Computed values

intermetallic BaSr$_3$Pt$_5$ (space group Cmcm) | DFT-r2SCAN | computed bandgap energy: 0.0 eV
Ga2SbAs3 (space group R3m) | r2SCAN+rVV10 | magnetic moment: 0.0 μB/atom
SrLaMnFeO6 (space group R3) | r2SCAN+U | formation energy per atom: -2.7 eV atom⁻¹
Zn2WO5 (space group C2) | DFT-r2SCAN | volume per atom: 11 A^3/atom
AgBiTeSe (space group R3m) | DFT-HSE06 | computed lowest direct bandgap: 1.44 eV
tungsten carbide (W$_3$C$_2$) (space group Pnma) | DFT-r2SCAN | volume per atom: 11 A^3/atom
Li$_2$(OH)Cl (space group Pnma) | DFT-r2SCAN | calculated density: 1.49 g/cm³ | signed distance to the hull of all other phases (positive above): 3 meV per atom | E$_{coh}$: 3.73 eV atom⁻¹
CuSeO4 (space group Pnma) | r2SCAN+rVV10 | calculated density: 4.72 g/cm³ | E$_{coh}$: 3.78 eV atom⁻¹
iron boride (Fe$_3$B$_5$) (space group P2$_1$/m) | DFT-r2SCAN (remark: the magnetic order is undecided) | maximum local moment m$_{max}$: 1.97 Bohr magnetons | saturation magnetic polarisation J$_s$: 0.76 T | spin polarization ratio at the Fermi energy (absolute value): 21 % | E(lowest non-FM order) − E(FM): 0.0 meV per magnetic atom
NaCoTaO4 (space group Pc) | r2SCAN+U | calculated density: 6.52 g/cm³
tungsten zinc arsenide (WZn$_3$As$_4$) (space group P-43m) | r2SCAN+rVV10 | magnetic moment: 0.0 μB/atom
Ti$_2$Fe$_4$GeSb (space group P4/mmm), double counting: fixed, bands: pbesol, kelvin: 600 | PBEsol+DMFT at 600 K with a fixed double counting | minimum of the magnetic-ion character at the VBM and at the CBM (DMFT, 0 if gapless or if the gap is set by a wide band): 0.00 %
gold molybdenum telluride (Au$_4$MoTe$_4$) (space group Pca2$_1$) | r2SCAN+rVV10 | magnetic moment: 0.0 μB/atom
CuPCl (space group C2/m) | r2SCAN+rVV10 | calculated density: 3.34 g/cm³ | E$_{coh}$: 3.42 eV atom⁻¹ | total DOS at the Fermi energy: 0.288 per eV per atom
HfSnGeO$_6$ (space group P4$_2$nm), spin-paired calculation | r2SCAN+U+rVV10 | calculated density: 7.66 g/cm³
gallium niobium nitride (GaNb$_3$N$_6$) (space group P2$_1$/m) | DFT-r2SCAN | magnetic moment: 0.0 μB/atom